Calculated properties

Crystal, Case, Functional, Remark, "log₁₀ of the net reaction rate per surface site (s⁻¹) at 150 °C, side reactions ignored", "log₁₀ of the net reaction rate per surface site (s⁻¹) at 250 °C, side reactions ignored", "log₁₀ of the net reaction rate per surface site (s⁻¹) at 350 °C, side reactions ignored", "log₁₀ of the net reaction rate per surface site (s⁻¹) at 450 °C, side reactions ignored"
amorphous HfO2 with 6.7 OH per nm² plus the O-MoO2Br* groups left by O-H* + MoO2Br2 → O-MoO2Br* + HBr, "reaction MoO2Br* + H2 → MoHOBr(OH)*, 1.19 nm² surface unit cell, gas-phase pressure of 10 Pa", transition-state theory on optB88-vdW//r²SCAN+rVV10, "not checked against measurements; one patch of a glass that a learned potential made; the product can fall back, so it assumes a further step that takes 1 s; with estimated vibrations", -19.2, -17.8, -16.9, -16.2